Simulation summary

* LaPdGe [P63/mmc, no. 194]: r2SCAN formation energy -1.0 eV/atom